We ran TASK on r²SCAN+rVV10 geometries on a ferroelectric o-phase (Pca21) HfO₂ (111) layer between two grounded Ru (0001) contacts (6 cation planes thick, hcp Ru strained to fit the film, abrupt single-domain model, polarization counted from cubic fluorite, with 1/2 O added for each outermost cation at its top interface) (remark: not checked against measurements) and found that its ferroelectric modulation of the two-interface mean electron barrier (P↑ minus P↓) is -0.01 eV. We ran LDA on r²SCAN+rVV10 geometries on a ferroelectric Pca2_1 ZrO₂(001) film sandwiched between Ti-terminated TiN(111) electrodes under short-circuit conditions (8 cation planes thick, rock-salt TiN strained to fit the film, abrupt single-domain model, polarization counted from cubic fluorite, with 1/2 O removed and 1/2 F added for each outermost cation at its top interface) (remark: not checked against measurements; a band edge is near the Fermi level in r2SCAN+rVV10, so carriers may spill into the film; electrons in the film probably pin an interface's barrier) and found that its ferroelectric modulation of the two-interface mean electron barrier (P↑ minus P↓) is 0.21 eV.